Simulation summary

Within r²SCAN, Hf$_{2}$AgZn$_{3}$ (Fmmm, #69) is found to have a 450 nm reflectance of 46 %, a 550 nm reflectance of 55 %, a 633 nm reflectance of 60 % and a 650 nm reflectance of 60 %.

Within r²SCAN, MgZn$_{2}$Al$_{2}$ (I4/mmm, #139) is found to have a 450 nm reflectance of 77 %, a 550 nm reflectance of 68 %, a 633 nm reflectance of 70 % and a 650 nm reflectance of 69 %.

HfTa$_{6}$Mo$_{2}$ (C2/m, #12) was studied in r²SCAN, where its 450 nm reflectance equals 49 %, its 550 nm reflectance equals 49 %, its 633 nm reflectance equals 53 % and its 650 nm reflectance equals 55 %.

Within r²SCAN, Pr$_{2}$Co$_{2}$Al (C2/c, #15) is found to have a 450 nm reflectance of 60 %, a 550 nm reflectance of 59 %, a 633 nm reflectance of 60 % and a 650 nm reflectance of 60 %.

RuRhPdPt (P4mm, #99) was studied in r²SCAN, where its 450 nm reflectance equals 75 %, its 550 nm reflectance equals 78 %, its 633 nm reflectance equals 80 % and its 650 nm reflectance equals 80 %.

AgMnCr$_{4}$S$_{8}$ (F$\bar{4}$3m, #216) was studied in r²SCAN, where its 450 nm reflectance equals 33 %, its 550 nm reflectance equals 32 %, its 633 nm reflectance equals 32 % and its 650 nm reflectance equals 31 %.

Sc2O2Te (P63/mmc) was studied in r²SCAN, where its 450 nm reflectance equals 30 %, its 550 nm reflectance equals 29 %, its 633 nm reflectance equals 29 % and its 650 nm reflectance equals 29 %.

CoNiZnGa (F$\bar{4}$3m, #216) was studied in r²SCAN, where its 450 nm reflectance equals 45 %, its 550 nm reflectance equals 53 %, its 633 nm reflectance equals 63 % and its 650 nm reflectance equals 63 %.

Within r²SCAN, RhPd2Cu5 (I4/mmm) is found to have a 450 nm reflectance of 59 %, a 550 nm reflectance of 63 %, a 633 nm reflectance of 65 % and a 650 nm reflectance of 66 %.

Within r²SCAN, Zr$_{4}$GeN$_{2}$ (Cmcm, #63) is found to have a 450 nm reflectance of 42 %, a 550 nm reflectance of 51 %, a 633 nm reflectance of 54 % and a 650 nm reflectance of 54 %.

Sr2Mg3Cd (R-3m) was studied in r²SCAN, where its 450 nm reflectance equals 52 %, its 550 nm reflectance equals 76 %, its 633 nm reflectance equals 81 % and its 650 nm reflectance equals 81 %.

Within r²SCAN, Sr$_{2}$ZrPd$_{3}$As$_{4}$ (P$\bar{4}$m2, #115) is found to have a 450 nm reflectance of 35 %, a 550 nm reflectance of 40 %, a 633 nm reflectance of 41 % and a 650 nm reflectance of 41 %.

Within r²SCAN, La3Pd2Cu3 (Cmcm) is found to have a 450 nm reflectance of 44 %, a 550 nm reflectance of 45 %, a 633 nm reflectance of 54 % and a 650 nm reflectance of 57 %.

CaYIrGe$_{2}$ (C2/m, #12) was studied in r²SCAN, where its 450 nm reflectance equals 44 %, its 550 nm reflectance equals 43 %, its 633 nm reflectance equals 43 % and its 650 nm reflectance equals 44 %.

Ta$_{2}$Nb$_{3}$W (Cmmm, #65) was studied in r²SCAN, where its 450 nm reflectance equals 52 %, its 550 nm reflectance equals 52 %, its 633 nm reflectance equals 52 % and its 650 nm reflectance equals 52 %.

Within r²SCAN, BaRhPdAl$_{5}$ (Imm2, #44) is found to have a 450 nm reflectance of 47 %, a 550 nm reflectance of 50 %, a 633 nm reflectance of 59 % and a 650 nm reflectance of 61 %.

La$_{2}$Au$_{3}$Sb (Pmm2, #25) was studied in r²SCAN, where its 450 nm reflectance equals 42 %, its 550 nm reflectance equals 45 %, its 633 nm reflectance equals 47 % and its 650 nm reflectance equals 47 %.

Ca$_{2}$Ag$_{3}$Ge (Fmmm, #69) was studied in r²SCAN, where its 450 nm reflectance equals 61 %, its 550 nm reflectance equals 57 %, its 633 nm reflectance equals 62 % and its 650 nm reflectance equals 63 %.

Y$_{2}$Ni$_{4}$SnGe$_{3}$ (P$\bar{4}$m2, #115) was studied in r²SCAN, where its 450 nm reflectance equals 38 %, its 550 nm reflectance equals 45 %, its 633 nm reflectance equals 49 % and its 650 nm reflectance equals 50 %.

Within r²SCAN, ZrPt$_{2}$In$_{7}$ (I4/mmm, #139) is found to have a 450 nm reflectance of 56 %, a 550 nm reflectance of 59 %, a 633 nm reflectance of 55 % and a 650 nm reflectance of 55 %.

AgAu3Ga (P21/m) was studied in r²SCAN, where its 450 nm reflectance equals 65 %, its 550 nm reflectance equals 75 %, its 633 nm reflectance equals 77 % and its 650 nm reflectance equals 78 %.

Within r²SCAN, W$_{4}$Mo$_{4}$Cr (Fmmm, #69) is found to have a 450 nm reflectance of 58 %, a 550 nm reflectance of 58 %, a 633 nm reflectance of 57 % and a 650 nm reflectance of 57 %.

Within r²SCAN, NaEuTl$_{2}$ (Fm$\bar{3}$m, #225) is found to have a 450 nm reflectance of 59 %, a 550 nm reflectance of 71 %, a 633 nm reflectance of 75 % and a 650 nm reflectance of 76 %.

ScZr3C4 (P2/c) was studied in r²SCAN, where its 450 nm reflectance equals 38 %, its 550 nm reflectance equals 45 %, its 633 nm reflectance equals 49 % and its 650 nm reflectance equals 50 %.